B1 ZnO, calcium substituting for zinc, site fraction 1/27
functional: PET-OMat-S+D3(BJ) (machine-learned potential)
ΔE_sub: -3.34 eV

SrGa2S4 (space group I422)
functional: HSE06
calculated bandgap energy: 3.89 eV
experiment: SrGa2S4 (orthorhombic, Fddd): band gap 4.4 eV

HfZrS2Se2 (space group P2/m), neutral Hf interstitial, 24-atom cell, from the pure elements
functional: MS-PBEl
remark: doubtful: it includes the strain energy of another functional's geometry
E_f: -1.19 eV

intermetallic Hf2Mn3Fe (space group R-3m)
functional: HSE06
remark: doubtful: the average over energy may be far from the value at the Fermi level itself, and can even change the other way
electronic density of states near the Fermi level (within about 0.4 eV): 0.435 states/eV per atom

SrNiAgGe (strontium nickel silver germanide) (space group P4/nmm), (100)-oriented surface, 7.9-Å-thick slab
functional: vdW-DF3-opt2
remark: doubtful: it includes the strain energy of another functional's geometry
surface energy σ: 0.83 J/m²

BaAuSn (space group P-6m2), (11-20) surface, 12.2 Å film
functional: HSE06
calculated bandgap energy: 0.00 eV

intermetallic Mg5Pd6Sn (space group P2/m)
functional: r²SCAN+D3(BJ)+SOC
electronic density of states near the Fermi level (within about 0.4 eV): 0.365 states/eV per atom

SrCaZnAs2 (space group Cmc21)
functional: PBEsol
remark: without LO-TO splitting
ω_max(Γ): 256 1/cm